Q: What does r²SCAN + Landauer transport give for the fcc-Rh(111)/melt-quenched-W2C/fcc-Rh(111) stack with a barrier of about 10 Å (lowest-energy of 3 small samples, listed bottom to top, close-packed rows parallel, both leads aligned) (remark: this method missed its lab check on sharp joins of pure metals; a learned potential made the glass; it has moments that may be an artifact)?
A: The area-normalized resistance is 2.47 fΩ m², the average electron reflection coefficient is 84.6 % and the Landauer G/A is 0.3419 ×10¹⁵ S/m².

Task: estimate the r²SCAN+rVV10 result for one Ne atom in SiO2 with an amorphous structure (lowest-energy interstitial site of one cell, centre 3.07 Å from the nearest pristine host atom, shortest contact with the host Ne···O 3.09 Å, static configuration) (remark: a learned potential made the glass).
Answer: maximum guest harmonic frequency in the frozen-host approximation 60 cm⁻¹, 2nd largest harmonic wavenumber of the guest species with the host immobilized 40 cm⁻¹ and 3rd highest harmonic normal-mode frequency of the gas species with the glass network fixed 30 cm⁻¹

Task: estimate the ωB97M-V without VV10//ωB97X-D3(BJ) result for gaseous HfF(NH3) (name: amminefluorohafnium) (remark: not checked against measurements).
Answer: mean static electronic polarizability volume α′ 16.7 Å3

Q: What does r²SCAN give for an O atom (bonded to 1 In, 1 Ga and 2 Zn at 1.94 to 2.16 Å) in low-density a-InGaZnO4 model with ρ = 5.24 g·cm⁻³ (non-defective cell, melt-quench realization 1) (remark: such values missed their lab check; a learned potential made the glass; the sign means little, as η is near 1)?
A: The oxygen-17 quadrupolar coupling C_Q is 2.80 MHz and the EFG asymmetry parameter η is 0.95.

Task: estimate the a collision-limit estimate on ωB97M-V//PBE0-D3(BJ) with Lindemann falloff result for the gas-phase reaction HfCpCl3 → HfCpCl2 + Cl (remark: not checked against measurements).
Answer: log10 of the upper-bound first-order rate constant (s⁻¹) at 300 °C under 100 Pa of N2 -26.6

Q: What does r²SCAN give for heavily boron-doped 3C-SiC (F-43m, doping concentration 3.0×10²¹ cm⁻³, 6.25% C-site substitution) (periodic doping, neutral charge state, lattice vectors held at pristine r2SCAN values, -43m symmetry at the dopant) (remark: not checked against measurements)?
A: The average B nearest-neighbor distance is 1.933 Å, the off-centre displacement of boron is 0.00 Å and the mean undoped-host bond length at the substitution site is 1.887 Å.

Q: What does transition-state theory on ωB97M-V//r²SCAN+rVV10 (no better than guessing on published processes) give for the initial uptake of MoO2Cl2 with no inhibitor on amorphous WO3 surface (4.1 OH nm⁻²) representing the native oxide on W compared with the amorphous HfO2 surface (6.7 OH nm⁻²) (precursor supplied at 10 Pa) (remark: r2SCAN+rVV10 missed its lab check on sticking probabilities; first steps on ideal surfaces, not a film's selectivity; one patch of a glass that a learned potential made; the limits are for a further step that takes 1 s or no time; this approach missed its lab check on selectivity; uptake on oxidised W may be too low)?
A: The lower-bound log₁₀ uptake-rate ratio, oxidised W/HfO2, at 250 °C is -3.1 and the upper bound on log10(rox-W/r_HfO2) at 250 °C is -1.9.

Q: What does HSE06 on r²SCAN geometries give for an O atom (bonded to 2 In and 2 Zn; 3.75 Å from the defect) at an O vacancy (charge 0; the missing O was bonded to 1 In, 1 Ga and 2 Zn; nearest metals Ga at 1.5 Å, In at 2.0 Å, Zn at 2.1 Å, Zn at 2.8 Å and Zn at 2.9 Å) in amorphous phase of In-Ga-Zn-O with 5:1:6 cation stoichiometry (remark: such values missed their lab check; a learned potential made the glass)?
A: The oxygen-17 quadrupolar coupling C_Q is -2.54 MHz.

Task: estimate the r²SCAN on r²SCAN+rVV10 geometries result for an N atom (in C3CoNO4; bonded to O and Co, and to Si of the surface) of reacted Co(CO)3(NO) (inserted into a surface Si-Si bond) on H-covered Si(100)-p(2×1) with all dimers doubly occupied (one H per dimer Si) (surface coverage 0.85 nm⁻²) (remark: other products may be lower; less sure, as electrons probably drifted into a level that the hole pulls down).
Answer: net Bader charge of the core-ionized nitrogen atom, core-hole charge included -0.83 e and number of electrons gained by the adsorbate on core-hole formation from Bader analysis, which overestimates the charge transfer 0.34

Q: What does HSE06-D3//r²SCAN+rVV10 give for tBuCOOH adsorbed on amorphous HfO2 with 6.7 OH per nm² (not dissociated, surface concentration 0.84E14 cm-2) (remark: not checked against measurements; one small patch, and a learned potential made the glass; at best metastable, as a reacted form is lower in r2SCAN+rVV10)?
A: The E_slab+ads − E_slab − E_ads,free is -1.62 eV.

Q: What does transition-state theory with Eckart tunneling on PBE0-D3(BJ)//ωB97X-D3(BJ) give for the gas-phase reaction Si(OCH3)3(CH2CH2CH3) + SiH3NHSiH3 → Si(OCH3)2(N(SiH3)2)(CH2CH2CH3) + CH3OH (second reactant: a molecular model of an imide bridge; surface modeled: silicon nitride) (remark: not checked against measurements)?
A: The log10 k at 100 °C (high-pressure limit, k in cm³ molecule⁻¹ s⁻¹) is -34.4, the log10 k at 200 °C (high-pressure limit, k in cm³ molecule⁻¹ s⁻¹) is -30.8, the log10 k at 300 °C (high-pressure limit, k in cm³ molecule⁻¹ s⁻¹) is -28.3 and the log10 k at 400 °C (high-pressure limit, k in cm³ molecule⁻¹ s⁻¹) is -26.6.

Task: estimate the LAK on r²SCAN geometries result for a Zn atom (neighbours O at 1.91, 1.94, 1.96 and 2.15 Å; nearest metal Ga at 2.90 Å; 3.14 Å from the defect) at an O vacancy (charge +2; the missing O was bonded to 3 Ga; nearest metals Ga at 2.0 Å, Ga at 2.1 Å, Ga at 2.2 Å, Zn at 2.7 Å and Zn at 3.1 Å) in amorphous phase of In-Ga-Zn-O with 1:2:1 cation stoichiometry (remark: such values missed their lab check; a learned potential made the glass).
Answer: C_Q(⁶⁷Zn) 27.8 MHz and EFG asymmetry parameter η 0.58

Q: What does r²SCAN+rVV10 give for W substituting for Hf in free-standing monolayer 1T-HfS2?
A: The stable charge state at midgap Fermi level is 0.00 e.

Task: estimate the harmonic transition-state theory on RPBE//rev-vdW-DF2 result for the elementary step cyclo[CCH2CH2CHCHCHCH2CH]* + O* -> cyclo[CCCH2CH2CHCHCHCH2]* + OH* on the Rh(211) surface.
Answer: log10 of the forward rate constant in s⁻¹ at 200 °C, per site at unit coverages 1.4, log10 of the forward rate constant in s⁻¹ at 300 °C, per site at unit coverages 3.4, log10 of the forward rate constant in s⁻¹ at 400 °C, per site at unit coverages 4.9 and log10 of the reverse rate constant in s⁻¹ at 300 °C, per site at unit coverages -0.9

Task: estimate the r²SCAN+rVV10 result for NH3 adsorbed on a full inhibitor layer of butanethiol (bound by BuSH → C4H9S* + ½ H2; 5.7 per nm²) on bare ruthenium(0001) (A = 1.57 nm² per cell) (remark: this method missed its lab check on layers' densities and losses; includes a rearrangement of the surface).
Answer: adsorption energy for molecular (undissociated) adsorption, negative if favourable -0.12 eV

Q: What does harmonic transition-state theory on optB88-vdW//rev-vdW-DF2 give for SiHBr2* → SiHBr* + Br* on the Si-terminated C54-TiSi2(111) surface (remark: the same calculation in rev-vdW-DF2 missed its lab check on barriers; the saddle has no imaginary mode on a rigid slab)?
A: The log10(kf/s⁻¹) at 200 °C is 11.4, the log10(kf/s⁻¹) at 300 °C is 11.6, the log10(kf/s⁻¹) at 400 °C is 11.8 and the log10 of the reverse rate constant in s⁻¹ at 300 °C, per site at unit coverages is 10.4.

Q: What does detailed balance with unit sticking on optB88-vdW//rev-vdW-DF2 give for CH3F adsorbed on RhSi(011) (MnP type, b < a < c setting) with Si termination (remark: the same calculation in rev-vdW-DF2 missed its lab check on binding energies)?
A: The desorption rate constant at 200 °C, log10(k/s⁻¹) is 11.3, the desorption rate constant at 300 °C, log10(k/s⁻¹) is 11.8 and the desorption rate constant at 400 °C, log10(k/s⁻¹) is 12.1.

Task: estimate the LC-ωPBE-D3(BJ)/SMD//B3LYP-D4 result for the aqueous cleavage of the Si-O bond of SiF3-OSO2OH (a cluster model of SiO2 in sulfuric acid) by HF2⁻ (microsolvated by 3 extra waters, 1 mol/L etchant, associative route, not the most favorable path found) (remark: this method missed its lab check; rough, as a constrained structure stands in for a saddle).
Answer: Gibbs energy of activation at 25 °C taken as the largest increase from the reactants or any preceding minimum 25.7 kJ/mol

Q: What does r²SCAN+rVV10 give for the reaction O-H* + Ru(tmm)(CO)3 → O-Ru(CO)3(tmm·H)* (Ru(tmm)(CO)3 = tricarbonyl(trimethylenemethane)ruthenium) at a full inhibitor layer of bis(dimethylamino)dimethylsilane (bound by SiMe2(NMe2)2 + H* → SiC4H12N* + C2H7N; 1.9 per nm²), less one molecule per cell, on disordered RuO2 layer on Ru(0001), with 3.8 OH per nm² (a model of ruthenium's native oxide) (1.57 nm² cell) (remark: not checked against measurements; one patch of a glass that a learned potential made; other bonds change too)?
A: The E(adsorbed products) − E(separated reactants) is -1.13 eV.

Q: What does harmonic transition-state theory on RPBE//rev-vdW-DF2 give for the reaction Mo(CH3)Cl* → Mo(CH3)* + Cl* on Mo(110) (remark: an earlier saddle may be higher)?
A: The log10(kf/s⁻¹) at 200 °C is 7.6, the log10(kf/s⁻¹) at 300 °C is 8.5, the log10(kf/s⁻¹) at 400 °C is 9.1 and the log10 of the reverse rate constant in s⁻¹ at 300 °C, per site at unit coverages is 11.2.

Task: estimate the PBE0-D3(BJ)//ωB97X-D3(BJ) result for PtOCl → PtO + Cl (gas phase) (remark: not checked against measurements; a ground state's spin is unsure).
Answer: BDE at 0 K 3.38 eV

Q: What does LC-ωPBE-D3(BJ)/SMD//B3LYP-D4 give for the cleavage of the Ge–H bond in the Ge(GeH3)2(SiH3)–H cluster model of SiGe by OH⁻ in aqueous solution (3 additional explicit water molecules, 1 M etchant, direct pathway without adduct formation) (remark: this method missed its lab check; no saddle was found, so a constrained structure stands in for it)?
A: The free energy of activation for step 1 (Ge-H bond rupture with Ge-O bond formation) relative to the separate reactants at 25 °C is 132.0 kJ/mol.

Task: estimate the transition-state theory on optB88-vdW//r²SCAN+rVV10 result for the reaction SiH3(NSi2H6) → SiH3* + NSi2H6* on bare W(110) (1.13 nm² cell, gas at 10 Pa) (remark: r2SCAN+rVV10 missed its lab check on sticking probabilities; other bonds change too; the product can fall back, so it assumes a further step that takes 1 s; with estimated vibrations).
Answer: log10(r_net / s⁻¹) per site at 150 °C, competing reactions neglected -4.7, log10(r_net / s⁻¹) per site at 250 °C, competing reactions neglected -3.9, log10(r_net / s⁻¹) per site at 350 °C, competing reactions neglected -3.3 and log10(r_net / s⁻¹) per site at 450 °C, competing reactions neglected -2.9

Q: What does HSE06 on r²SCAN+rVV10 geometries give for a 4-layer stack of GaS in AbbA BccB AbbA BccB stacking (stacking listed bottom to top, anions in uppercase) (remark: not checked against measurements)?
A: The computed band gap is 2.57 eV.

Q: What does r²SCAN+rVV10 give for the reaction SiH4(g) → SiH3* + H* (dissociative adsorption) at the two atoms of one dimer (bare Ge and bare Ge) on clean Si(001)-2×1 covered by a two-atomic-layer Ge overlayer (A = 2.36 nm² per surface cell) (remark: not checked against measurements)?
A: The energy of adsorption before reaction, with negative values for bound states is -0.35 eV and the E(product) − E(separated reactants) is -1.53 eV.

Task: estimate the PBE0-D3(BJ)/SMD//B3LYP-D4 result for the aqueous cleavage of the Si-N bond of Si(NH2)2F-NHSiH3 (a cluster model of silicon nitride) by water (helped by NH4⁺) (3 further explicit waters, etchant at 1 mol/L, associative path) (remark: this method missed its lab check; ωB97M-V's Si-N barriers are far below those from measured etch rates).
Answer: Gibbs energy of activation at 25 °C taken as the largest increase from the reactants or any preceding minimum 41.6 kJ/mol and per-bond log10 TST rate (rate in s⁻¹) for 1 M etchant at T = 25 °C 5.5

Task: estimate the B2GP-PLYP-D3(BJ)//ωB97X-D3(BJ) result for the gas-phase dissociation SbH2(NHMe) → SbH2 + NHMe (remark: not checked against measurements).
Answer: BDE at 0 K 2.30 eV

Q: What does harmonic transition-state theory on r²SCAN+rVV10//rev-vdW-DF2 give for the dissociation of adsorbed Ta(N(CH3)2)3 into adsorbed Ta(N(CH3)2)2 and N(CH3)2 on Si-terminated TaSi2(10-12) (remark: the same calculation in rev-vdW-DF2 missed its lab check on barriers; the barrier may be too low, as DFT didn't follow the whole path)?
A: The log10(kf/s⁻¹) at 200 °C is 7.5, the log10(kf/s⁻¹) at 300 °C is 8.5, the log10(kf/s⁻¹) at 400 °C is 9.2 and the log10 of the reverse rate constant in s⁻¹ at 300 °C, per site at unit coverages is 4.8.

Q: What does ωB97M-V//r²SCAN+rVV10 give for the reaction Al(CH3)3(g) + NH2* → NH(Al(CH3)2)* + CH4(g) (exchange with a surface group; the two bonds swap partners) at a surface Ga atom on GaN(0001) with H background coverage around the reaction site (0.75 ML H coverage, H on an adjacent Ga, 1.05 nm² surface cell) (remark: not checked against measurements; other bonds change too; the surface rearranged as it relaxed)?
A: The Ea (relative to the path's starting point) is 2.01 eV, the apparent barrier referenced to separated reactants is -0.43 eV and the reverse reaction barrier relative to the adsorbed product state is 1.60 eV.

Q: What does transition-state theory on PBEsol give for a single Mo adatom at a B step (with a triangular microfacet) of Pt(111) (remark: the same calculation in r2SCAN+rVV10 missed its lab check on barriers; the adatom is metastable, as it's lower once it enters or rearranges the surface; the prefactor is assumed, and may be tenfold off)?
A: The step-edge exchange rate per path for adatom descent at 25 °C is 4.7e+08 s⁻¹, the step-edge exchange rate per path for adatom descent at 100 °C is 3e+09 s⁻¹, the step-edge exchange rate per path for adatom descent at 250 °C is 2.6e+10 s⁻¹ and the step-edge exchange rate per path for adatom descent at 400 °C is 8.3e+10 s⁻¹.

Q: What does r²SCAN on PBEsol geometries give for randomly placed W vacancies in WC (P-6m2) (2.9 per 100 lattice sites, or 6% of the W sites)?
A: The g(EF), electronic density of states per atom at the Fermi level is 0.22 states/(eV atom).

Q: What does DD-r²SCAN + one-dimensional multiphonon theory with HSE06 coupling give for Se_N in beta-N4Si3 (nitrogen site having 3 silicon neighbours, mean distance 1.74 Å, excess of spin-up over spin-down worth 0 μB at charge -1 and 1 μB at charge -2, charge -1 relaxed to a metastable form) (remark: it has rearranged away from the named sites; one charge is never the lowest (negative U); from an extrapolated curve; such values missed their lab check badly, and real capture can be far faster)?
A: The direct multiphonon electron capture cross-section at room temperature, charge state -1 is 6.2e-19 cm².